Simulation summary

Crystal & Symmetry & Case & Method & Remark & Surface energy per unit area [J/m²] & experiment \\
\hline
ZrTiPt2Si2 & Pmn21 & (100) surface, 3.8 Å film & vdW-DF-C09 & doubtful: it includes the strain energy of another functional's geometry & 2.59 & - \\
PdAs$_2$(0 0 1) surface & Pa-3, cubic & 6.1 Å film & PET-MAD-S 1.6 (machine-learned potential) & - & 0.82 & - \\
orthorhombic Cu2GeSe3 & Imm2 & (100) surface, 4.0 Å film & PBE+D3 & doubtful: it includes the strain energy of another functional's geometry & 0.61 & - \\
Al2Ru & Fm-3m & (110) surface, 10.2 Å film & GGA-PBEsol & doubtful: it includes the strain energy of another functional's geometry & 1.64 & - \\
TaWMoP3 & Amm2 & (010) surface, 8.1 Å film & PET-OMat-S (machine-learned potential) & - & 2.28 & - \\
NbAs2 & C2/m & (100) surface, 16.3 Å film & revPBE & doubtful: it includes the strain energy of another functional's geometry & 1.31 & - \\
omega-Ti(0001) surface & - & 13.0 Å film & GGA-PBE & doubtful: it includes the strain energy of another functional's geometry & 2.52 & Ti (phase not stated): mean surface energy 1.69 J/m² (solid-vapor, at the melting point) \\
PbGeSi$_4$(11-20) surface & P3m1, trigonal & 6.1 Å film & r²SCAN & doubtful: it includes the strain energy of another functional's geometry & 0.89 & - \\
In$_2$AlNP$_2$(11-20) surface & P3m1, trigonal & 3.8 Å film & r²SCAN & - & 0.62 & - \\
ZnS & P42/mnm & (001) surface, 11.4 Å film & GGA-PBE & doubtful: it includes the strain energy of another functional's geometry & 0.54 & - \\
4H-Cu & P63/mmc & (0001) surface, 6.2 Å film & MS2 & doubtful: it includes the strain energy of another functional's geometry & 1.72 & Cu (Fm-3m): mean surface energy 1.67 J/m² (solid-vapour, used for boundary data at 1065 C) \\
β-Si$_3$N$_4$(0001) surface & P6$_3$/m, hexagonal & 5.9 Å film & GGA-PBE & - & 2.58 & Si3N4 (phase not stated): mean surface energy 1.8 J/m² (powder, clean, not oxidised) \\
β-NbNO(0 0 1) surface & - & 5.1 Å film & DFT-LDA & doubtful: it includes the strain energy of another functional's geometry & 1.87 & - \\
NiAs-type CrTe(11-20) surface & - & 8.3 Å film & GGA-PBE & - & 0.45 & - \\
WSiGe(0 1 0) surface & Pmmn, orthorhombic & 16.1 Å film & revPBE & doubtful: it includes the strain energy of another functional's geometry & 1.79 & - \\
Ga$_5$P$_4$As(11-20) surface & R3m, rhombohedral & 5.8 Å film & r²SCAN & doubtful: it includes the strain energy of another functional's geometry & 0.91 & - \\
rhombohedral Sb & R-3m & (0001) surface, 18.4 Å film & PBE+D4 & doubtful: it includes the strain energy of another functional's geometry & 0.39 & - \\
In$_3$Al$_2$As$_5$(11-20) surface & R3m, rhombohedral & 4.2 Å film & PET-MAD-S 1.6 (machine-learned potential) & - & 0.53 & - \\
In$_3$Ga$_2$PAs$_4$(11-20) surface & R3m, rhombohedral & 6.3 Å film & PET-OMat-S (machine-learned potential) & - & 0.51 & - \\
CdZnSe2 & P3m1 & (11-20) surface, 8.3 Å film & GGA-PBEsol & - & 0.29 & - \\
FeB-type HfSi(1 0 0) surface & - & 10.2 Å film & PET-MAD-S 1.6 (machine-learned potential) & - & 2.75 & - \\
BaAg$_2$HfO$_4$(0 1 0) surface & C2/m, monoclinic & 5.1 Å film & MACE-MPA-0 (machine-learned potential) & - & 0.66 & - \\
HfZr$_2$N$_3$(1 1 0) surface & I4/mmm, tetragonal & 6.9 Å film & GGA-PBE & - & 1.39 & - \\
ZrWN$_2$O$_2$(0 1 0) surface & Pc, monoclinic & 15.3 Å film & PET-MAD-S 1.6 (machine-learned potential) & - & 0.60 & - \\
InGaNSb(11-20) surface & P3m1, trigonal & 7.7 Å film & GGA-PBEsol & - & 0.21 & - \\
AgReO4 & I41/a & (001) surface, 8.7 Å film & BLYP & doubtful: it includes the strain energy of another functional's geometry & 0.07 & - \\
WTiO$_4$(0 0 1) surface & P2/c, monoclinic & 9.8 Å film & GGA-PBE & - & 0.67 & - \\
NbTa(1 0 0) surface & Cmmm, orthorhombic & 8.2 Å film & GGA-PBE & doubtful: it includes the strain energy of another functional's geometry & 2.40 & - \\
PbSn$_2$SSe$_2$(10-10) surface & P-3m1, trigonal & 7.3 Å film & GGA-PBE & - & 0.34 & - \\
α′-CoFe(1 1 0) surface & - & 8.0 Å film & SevenNet-0 (machine-learned potential) & - & 1.96 & - \\
PbZnS$_2$(0 1 0) surface & Cm, monoclinic & 3.7 Å film & r²SCAN & doubtful: it includes the strain energy of another functional's geometry & 0.10 & - \\
Na$_4$TlCl$_4$Br(11-20) surface & R-3m, rhombohedral & 6.1 Å film & PET-OMAD-S (machine-learned potential) & - & 0.30 & - \\